Computed values

r2SCAN predicts that an O atom (bonded to 4 Zn; 2.80 Å from the defect) at an O vacancy holding one H (charge +1; as H on metal; the missing O was bonded to 1 In, 1 Ga and 2 Zn; nearest metals Ga at 1.8 Å, Zn at 2.0 Å, In at 2.5 Å, Zn at 2.6 Å and Ga at 3.2 Å) in amorphous In-Ga-Zn-O (In:Ga:Zn = 1:1:4) (remark: such values missed their lab check; a learned potential made the glass) has an oxygen-17 quadrupolar coupling C_Q of 3.03 MHz and an asymmetry parameter η of the electric field gradient tensor of 0.45.

HSE06 on r²SCAN geometries predicts that an O atom (bonded to 3 In and 1 Ga at 2.04 to 2.40 Å) in amorphous indium-gallium oxide (3:1 In:Ga) (quenched, defect-free, sample ID 5) (remark: such values missed their lab check; a learned potential made the glass) has an oxygen-17 quadrupolar coupling C_Q of -2.67 MHz.

HSE06 on r²SCAN geometries predicts that an O atom (bonded to 3 Ga at 1.83 to 1.90 Å) in amorphous gallium-zinc oxide (1:1 Ga:Zn) (quenched, defect-free, sample ID 6) (remark: such values missed their lab check; a learned potential made the glass) has an oxygen-17 quadrupolar coupling C_Q of 5.78 MHz.

r2SCAN predicts that an O atom (bonded to 4 Zn; 3.15 Å from the defect) at interstitial H (charge +1; as a hydroxyl; nearest metals Zn at 2.6 Å, Zn at 2.6 Å, Zn at 2.7 Å, Zn at 3.1 Å and Ga at 3.4 Å) in amorphous gallium-zinc oxide (1:5 Ga:Zn) (remark: such values missed their lab check; a learned potential made the glass; includes a lasting rearrangement of the glass; the sign means little, as η is near 1) has an oxygen-17 quadrupolar coupling C_Q of -1.78 MHz and an asymmetry parameter η of the electric field gradient tensor of 0.96.

r2SCAN predicts that an O atom (bonded to 4 In; 3.27 Å from the defect) at interstitial H (charge -1; as a hydroxyl; nearest metals In at 2.6 Å, In at 2.7 Å, In at 2.7 Å, In at 2.9 Å and In at 3.5 Å) in amorphous In2O3 (remark: such values missed their lab check; a learned potential made the glass; it may ionize in a larger cell; metals trap two of the electrons, and in HSE06 such forms are almost never as stable as charge +1; includes a lasting rearrangement of the glass) has an oxygen-17 quadrupolar coupling C_Q of -1.71 MHz and an asymmetry parameter η of the electric field gradient tensor of 0.25.

LAK on r²SCAN geometries predicts that an O atom (bonded to 2 Ga and 1 Zn; 3.58 Å from the defect) at interstitial H (charge +1; as a hydroxyl; nearest metals Ga at 2.3 Å, Zn at 2.6 Å, Zn at 2.6 Å, Ga at 3.0 Å and Zn at 3.3 Å) in amorphous gallium-zinc oxide (2:1 Ga:Zn) (remark: such values missed their lab check; a learned potential made the glass) has an oxygen-17 quadrupolar coupling C_Q of 3.80 MHz.

r2SCAN gives an O atom (bonded to 3 Ga; 3.62 Å from the defect) at an O vacancy holding two H (charge +2; as one H on metal and a hydroxyl; the missing O was bonded to 1 In and 2 Ga; nearest metals Ga at 1.8 Å, Ga at 1.9 Å, In at 2.5 Å, Ga at 3.2 Å and Ga at 3.6 Å) in amorphous indium-gallium oxide (1:5 In:Ga) (remark: such values missed their lab check; a learned potential made the glass) an oxygen-17 quadrupolar coupling C_Q of 6.14 MHz and an asymmetry parameter η of the electric field gradient tensor of 0.24.

r2SCAN gives an O atom (bonded to 2 In and 2 Ga at 1.94 to 2.38 Å) in amorphous indium-gallium oxide (2:1 In:Ga) (quenched, defect-free, sample ID 6) (remark: such values missed their lab check; a learned potential made the glass) an oxygen-17 quadrupolar coupling C_Q of 3.42 MHz and an asymmetry parameter η of the electric field gradient tensor of 0.71.